Simulation summary

C14 ZrMn2 (P63/mmc) | LAK | density of states within about 0.4 eV of the Fermi energy: 0.881 states/eV per atom | spin polarization near the Fermi level: 4.23 %
ScTaO4 (No. 65) | DFT-LDA | reciprocal of the direction-averaged inverse hole effective mass: 2.079 m_e